- low-density non-crystalline InGaZnO4 (mass density 4.75 g/cm³), O atom (bonded to 1 In, 1 Ga and 1 Zn at 1.84 to 2.12 Å), non-defective cell, melt-quench realization 5: r2SCAN with semicore states (remark: such values missed their lab check; a learned potential made the glass) C_Q(¹⁷O) 3.57 MHz